Calculated properties

- trigonal iron(III) phosphate, start: r²SCAN: spin-polarised G0W0@r²SCAN lowest empty d level relative to the conduction band minimum (G0W0 on top of r²SCAN) 0.00 eV